Calculated properties

We ran r2SCAN on Sr11MgV24O72 in Pm and found that its formation enthalpy is -2.80 eV atom⁻¹.

When the (100) Gd₃GaN surface in Pm3̄m, #221 is calculated with r2SCAN (remark: on the Gd2N side of (100), next to Gd), the kinetic barrier to dissociation of surface-bound H₂ with the r2SCAN meta-GGA is 0.21 eV, the kinetic barrier to dissociative adsorption of H₂ gas with the r2SCAN meta-GGA is 0.07 eV, the r2SCAN dissociative adsorption energy of H₂ (adjacent fragments) is -2.12 eV and the TS energy for H₂ bond scission calculated with the r2SCAN meta-GGA is 0.07 eV.